Simulation summary

We ran GGA-PBEsol on InAlCdO4 (space group R3m) (remark: doubtful: it includes the strain energy of another functional's geometry) and found that its ΔH_f is -1.95 eV atom⁻¹.
We ran r²SCAN+D3(BJ) on NaGaSeTe (space group P-6m2) and found that its ΔH_f is -0.25 eV atom⁻¹.